r2SCAN run on monoclinic YAl3N4 (Cm), Fe on the Y site (FeY), atomically ordered alloy finished: QTAIM charge of the Fe atom with the defect in the +2 charge state = 1.50 e, QTAIM charge of the Fe atom with the defect in the +1 charge state = 1.49 e, QTAIM charge of the Fe atom with the defect in the 0 charge state = 1.47 e, QTAIM charge of the Fe atom with the defect in the -1 charge state = 1.14 e